Compound  Space group  Functional  Bulk modulus [GPa]  Elastic shear modulus [GPa]  Elastic modulus (E) [GPa]
KBr2Cl  No. 11  r2SCAN+rVV10  15  5  14
ordered Hf0.5Ti0.5C  No. 166  r²SCAN  250  189  452
rock-salt ScSe  -  r²SCAN  89  45  115
TiTaOs2  No. 225  r²SCAN  286  123  324